Within transition-state theory on optB88-vdW//r²SCAN+rVV10, bis(tert-butylimido)bis(dimethylamido)molybdenum adsorbed on a full inhibitor layer of (dimethylamino)trimethylsilane (bound by SiMe3(NMe2) → SiC5H14N* + ½ H2; 2.0 per nm²) on clean W(110) (1.48 nm² cell) (remark: not checked against measurements; its electronic state is in doubt; with estimated vibrations) is found to have a log10 of the molecular desorption rate constant in s⁻¹ at 150 °C of 9.7, a log10 of the molecular desorption rate constant in s⁻¹ at 250 °C of 11.6 and a log10 of the molecular desorption rate constant in s⁻¹ at 350 °C of 12.9.
Within transition-state theory on HSE06-D3(BJ)//r²SCAN+rVV10, H2 adsorbed on amorphous SiO2 with 4.1 OH per nm², carrying the product of O-H* + RuCpEt(CO)2 → O-Ru(C5H5)(CO)2* + C2H6 (1.45 nm² cell) (remark: not checked against measurements; one patch of a glass that a learned potential made; the precursor's own reaction is doubtful; the slab has a lower form) is found to have a log10 of the molecular desorption rate constant in s⁻¹ at 350 °C of 13.1 and a log10 of the molecular desorption rate constant in s⁻¹ at 450 °C of 13.1.